First-principles data

an N dangling bond (backed by two Si) with added H near the interface of nitrided SiO2 on Si0.75Ge0.25(110) strained to Si (0.2 Å into the Si0.75Ge0.25 from interface 2) was studied in HSE06 (remark: one site in one model; the defect moves or rebonds away from this site; a lower structure may be missing; this method missed its lab check), where its binding energy (positive if bound) relative to interstitial H 5.3 Å into the amorphous SiO2 (Fermi level at the VBM of Si0.75Ge0.25) equals 1.67 eV, its binding energy (positive if bound) relative to interstitial H 5.3 Å into the amorphous SiO2 (Fermi level at mid-gap of Si0.75Ge0.25) equals 2.47 eV and its binding energy (positive if bound) relative to interstitial H 5.3 Å into the amorphous SiO2 (Fermi level at the CBM of Si0.75Ge0.25) equals 2.34 eV.